Q: What does DFT-LDA give for In₂ScAlN₄ (No. 8)?
A: The electron effective mass m* is 0.18 m_0.

Q: What does r2SCAN meta-GGA give for BiAlO3 (R3m) (+3% biaxial strain in the (0001) plane)?
A: The electron effective mass m* is 0.35 m_0.

Task: estimate the DFT (PBE) result for W₄Se₇Te (No. 156) (-1.5% biaxial strain in the (0001) plane).
Answer: electron effective mass m* 0.45 m_0

Q: What does DFT (PBE) give for HfGeSi4N8 (Pm) (+1.2% biaxial strain in the (001) plane)?
A: The electron effective mass m* is 0.91 m_0.

Task: estimate the DFT (PBE) result for SnSi₂O₆ (No. 5).
Answer: electron effective mass m* 0.57 m_0

Q: What does PBE+D3(BJ) give for Ga₅Al₃Se₈ (No. 156)?
A: The electron effective mass m* is 0.50 m_0.

Q: What does PBE+D3 give for a freestanding sheet of SrBi₂O₄?
A: The electron effective mass m* is 0.78 m_0.

Q: What does r²SCAN+D3(BJ) give for Ga₄Al₂P₃As₃ (No. 156) (-1% uniaxial strain along [11-20]) (remark: doubtful)?
A: The electron effective mass m* is 0.29 m_0.

Q: What does r2SCAN meta-GGA give for Lu₂YSc₃O₉ (No. 156)?
A: The electron effective mass m* is 1.38 m_0.

Q: What does DFT (PBEsol) give for rutile hafnium oxide (No. 136) (+1.6% biaxial strain in the (001) plane, other dimensions held)?
A: The electron effective mass m* is 0.72 m_0.

Task: estimate the LDA+U result for Ca₂TiSnO₆ (No. 25).
Answer: electron effective mass m* 0.63 m_0

Q: What does DFT-LDA give for Ta2O5 (Pbam) (+1.2% biaxial strain in the (010) plane)?
A: The electron effective mass m* is 0.66 m_0.

Q: What does DFT (PBE) give for Li2AgF3 (P63/mcm)?
A: The electron effective mass m* is 0.69 m_0.

Task: estimate the r2SCAN meta-GGA result for Sc5InAlN7 (Cm) (-0.8% biaxial strain in the (001) plane).
Answer: electron effective mass m* 0.43 m_0

Task: estimate the DFT (PBE) result for ZrGeO₄ (zirconium germanate) (No. 115).
Answer: electron effective mass m* 0.26 m_0

Task: estimate the DFT (PBE) result for SiGeO4 (Pmn21).
Answer: electron effective mass m* 0.35 m_0

Q: What does DFT (PBEsol) give for Ga₄P₃As (No. 8)?
A: The electron effective mass m* is 0.08 m_0.

Q: What does DFT (PBEsol) give for Sr₃ZrTi₂O₉ (No. 123) (+2% biaxial strain in the (110) plane)?
A: The electron effective mass m* is 0.62 m_0.

Q: What does DFT (PBEsol) give for MgZnO₂ (No. 160) (-2.25% biaxial strain in the (10-10) plane, other dimensions held)?
A: The electron effective mass m* is 0.25 m_0.

Q: What does PBE+D3(BJ) give for SnPtS4 (C2/m)?
A: The electron effective mass m* is 0.58 m_0.

Q: What does DFT-LDA give for SiCO₄ (No. 20)?
A: The electron effective mass m* is 0.57 m_0.

Task: estimate the DFT (PBE) result for SnSi7C8 (Pm) (+6.75% shear strain between [010] and [001]).
Answer: electron effective mass m* 0.36 m_0

Q: What does DFT (PBE) give for TaNb2VO10 (Pm) (remark: doubtful)?
A: The electron effective mass m* is 2.18 m_0.

Q: What does PBE+D3(BJ) give for CsK₃Cl₄ (No. 166) (-2.4% uniaxial strain along [11-20], other dimensions held)?
A: The electron effective mass m* is 0.44 m_0.

Task: estimate the DFT-LDA result for monoclinic zirconia (No. 14) (+2.25% biaxial strain in the (001) plane, other dimensions held).
Answer: electron effective mass m* 1.53 m_0

Task: estimate the DFT (PBEsol) result for YInGa₂O₆ (No. 146).
Answer: electron effective mass m* 0.26 m_0

Q: What does WC give for BAs (boron arsenide) (No. 216) (on the lattice of BP)?
A: The electron effective mass m* is 0.28 m_0.

Task: estimate the DFT (PBE) result for PbTiO₃ (lead titanate) (No. 74) (remark: doubtful).
Answer: electron effective mass m* 0.71 m_0

Task: estimate the r2SCAN meta-GGA result for Lu₂YN₃ (No. 71) (remark: doubtful).
Answer: electron effective mass m* 0.18 m_0

Task: estimate the rev-vdW-DF2 result for orthorhombic GeS (Pnma) (+3.6% biaxial strain in the (100) plane, other dimensions held).
Answer: electron effective mass m* 0.31 m_0

Q: What does optB88-vdW give for InGa₃Se₄ (No. 8) (+1.6% biaxial strain in the (100) plane, other dimensions held)?
A: The electron effective mass m* is 0.08 m_0.

Task: estimate the rev-vdW-DF2 result for δ-gallium selenide (No. 186) (+1% uniaxial strain along [11-20], other dimensions held).
Answer: electron effective mass m* 0.09 m_0
In experiments on unstrained GaSe (phase not stated), the electron mass is 0.5 m_e (in the basal plane).